crystal; symmetry; observed; method; net spin moment [μB/atom]
Ta2Ti2Cu3O12; C2/m; -; r2SCAN+U; 0.00
FeVO3; P21/c; FeVO3 (phase not stated): saturation moment per atom = 0.03 μB (4.2 K, at 11 kG, weak net moment, vibrating coil magnetometer); r2SCAN+U; 0.60